Computed values

crystal & symmetry & case & method & remark & result \\
\hline
TiC & Fm-3m & cleavage on the (100) plane, cut between atomic planes 2.16 Å apart, with Ti and C outermost on both sides & r²SCAN & - & rigid-body separation energy E_sep at a crack opening of 1.4 Å 3.112 J m⁻²; rigid-body separation energy E_sep at a crack opening of 1.9 Å 3.497 J m⁻²; rigid-body separation energy E_sep at a crack opening of 2.6 Å 3.714 J m⁻²; rigid-body separation energy E_sep at a crack opening of 3.6 Å 3.804 J m⁻²; energy per unit area to pull the two halves far apart without relaxation 3.830 J m⁻² \\
monoclinic HfO2 & P21/c & Co on Hf's site, charge 0, spin 5/2, about C1 symmetry, nucleus: O with 1 Co at 2.13 Å and 2 Hf at 2.22 to 2.25 Å, 2.13 Å from the atom with the most spin & HSE06 & a lower, rearranged state exists & ¹⁷O HFC principal value Aii (lowest in magnitude) 1.74 MHz; principal component of A(¹⁷O) with the second-largest magnitude 9.77 MHz; ¹⁷O HFC principal value Aii (greatest in magnitude) -66.4 MHz; core correction A1c to the ¹⁷O Fermi-contact hyperfine coupling 23.2 MHz \\
dissociative electron attachment to gas-phase V(NH₂)₃ producing V(NH₂)₂⁻ and NH₂ & - & - & PBE0-D3(BJ)//ωB97X-D3(BJ) & not checked against measurements; a ground state's spin is unsure & 0 K thermochemical threshold energy 3.01 eV \\
amorphous mixed oxide of indium, gallium and zinc in the atomic proportions 1:3:2 & - & O atom (bonded to 1 In and 2 Ga; 3.95 Å from the defect) at an O vacancy (charge +2; the missing O was bonded to 2 In and 1 Ga; nearest metals Ga at 2.0 Å, Ga at 2.4 Å, In at 2.4 Å, In at 3.0 Å and Ga at 3.0 Å) & r²SCAN & not checked against measurements; a learned potential made the glass; includes a lasting rearrangement of the glass; without the cell's charged background, about 0.2 eV higher per unit of positive charge; with the core hole its sign may differ & ΔEB(O 1s, initial state) with respect to the pristine-film O average 0.49 eV; ΔEB(O 1s, initial state) with respect to the same site in the defect-free cell 0.47 eV \\
B1-TiN(111)/fcc-Cu(111) interface with N-terminated TiN & - & stack given from the bottom upwards, 9:13 matched surface cells, coherency strain up to 0.8%, azimuthal misorientation 14° between successive crystals' close-packed rows & r2SCAN + Landauer transport & this method missed its lab check on sharp joins of pure metals; an idealized interface & areal resistance 1.73 fΩ m²; mean electron reflection coefficient for incidence from the bottom TiN layer 70.4 %; average reflection probability R for electrons incident from the upper Cu side 64.9 %; Landauer–Büttiker conductance per unit area 0.3915 ×10¹⁵ S/m² \\
bare (110)-oriented tantalum surface & - & surface Ta atom (bonded to 10 Ta, and to 2 C and 2 O of the adsorbate; level with the adsorbate-free surface's top heavy atom) beside the adsorbed product of the step Ru(dmbd)(CO)3 → Ru(dmbd)(CO)2* + CO* (dmbd = 2,3-dimethylbutadiene), adsorption density 0.81 nm⁻² & r2SCAN on r2SCAN+rVV10 geometries & the product may have lower forms & ground-state QTAIM charge of Ta 0.71 e; Bader charge on core-ionised Ta, counting the hole's positive charge 0.01 e \\
amorphous SiO2 with one OH group to six Si (modelled as Si36O75H6) & - & reaction Si-OH + H2O → Si-OH + H2O of one molecule with one Si-OH bond, mean over 3 typical bonds & rev-vdW-DF2 on r2SCAN+rVV10 geometries & barely checked against measurements; the glass is a bond-switching model; probably about 0.2 eV too low, to judge by coupled cluster on molecules; at some sites it includes the molecule's move from another atom, where it may react more easily & Ea (from the molecule's lowest state next to the bond) 1.24 eV \\
cubic boron nitride & - & Mg-on-B substitution, chemical potentials referenced to the elemental phases & HSE06 & not checked against measurements & formation energy for EF in the middle of the band gap 5.28 eV; most stable charge state with the Fermi level at midgap -1 e; E_f(q = 0, EF = E_VBM) 7.35 eV; E_f(q = -1, EF = E_VBM) 8.18 eV \\
Si₀.₅Ge₀.₅(100)-(2×1), one Cl on each dimer atom, with 6.5 Cl nm⁻² subsequently substituted by F & - & 1.23 nm^2 surface supercell & r2SCAN+rVV10 & a rebuilt layer, which a real surface needn't reach; one random arrangement of the alloy & number of broken back bonds per cell 8 \\
α-cristobalite SiO₂(101) slab with single (Q3) silanols at a coverage of 4.9 nm⁻² & - & Cl atom (bonded to Ta; Cl-Ta 2.35 Å; one of 4 alike) of intact adsorbed TaCl5, adsorption density 0.61 nm⁻² & PBEsol ΔSCF on r2SCAN+rVV10 geometries & its lab check passed, but had no case like this & Cl 2p3/2 core-level binding energy (CLBE, from the surface's pre-adsorption vacuum level, aligned to one measured peak) 204.73 eV \\
Chevrel phase Mo₆CaS₈ & - & at the r2SCAN equilibrium geometry & r2SCAN + Boltzmann transport with a constant relaxation time & this method missed its lab check on Hall coefficients for a constant mean free path & normal Hall coefficient at 295 K (low field along a, negative for n-type conduction) 6.27 ×10⁻¹⁰ m³/C; low-field ordinary Hall coefficient RH at 295 K for B ∥ c 8.07 ×10⁻¹⁰ m³/C; ordinary Hall effect (OHE) coefficient averaged over orientations at 295 K (weak field, negative for electrons) 6.87 ×10⁻¹⁰ m³/C \\
t-Hf₀.₅Zr₀.₅O₂:Sc (P42/nmc) with 12.5% Sc on the cation sublattice and 3.12% charge-compensating V_O on the O sublattice & - & Hf₁₄Zr₁₄Sc₄O₆₂ SQS supercell, one configuration, matched to the polar phase's (111) plane at -2% biaxial strain, own lowest-energy orientation & r2SCAN+rVV10 & not checked against measurements & one third of the trace of the optical dielectric tensor 4.86 \\